Simulation summary

PBEsol+SOC run on MnFe7 (space group I4/mmm), (100) surface, 3.9 Å film (remark: doubtful) finished: magnetic moment = 2.41 μB per atom
DFT-r2SCAN run on NbW3Se7Te (space group P3m1), neutral W vacancy (site 2 of 3), 48-atom cell finished: density of states within about 0.4 eV of the Fermi level = 0.308 states/eV per atom
DFT-r2SCAN run on SrRh2As2 (space group P21/c), (110) surface, 7.8 Å film finished: surface energy = 0.75 J/m²
DFT-r2SCAN run on Co3InAu2Ni10 (space group Pmmm, orthorhombic) finished: formation energy = 0.10 eV per atom
DFT-HSE06 run on AgIr3La2Sb4 (space group C222, orthorhombic), As dopant on a Sb site (site 3 of 3), site fraction 1/12 finished: density of states within about 0.4 eV of the Fermi level = 0.350 states/eV per atom
DFT-r2SCAN run on CoY2MgC (space group P4/mmm, tetragonal) finished: lattice constant a = 5.081 Å, lattice constant c = 3.652 Å
MACE-MPA-0 (machine-learned potential) run on Pd3PtNi4Ge2Ti2 (space group I4mm) finished: volume = 14.2 Å³ per atom
DFT-HSE06 run on wolframite-type scandium orthotantalate (space group P2/c, monoclinic), (110) slab, 3.7 Å thick finished: computed smallest direct gap = 5.409 eV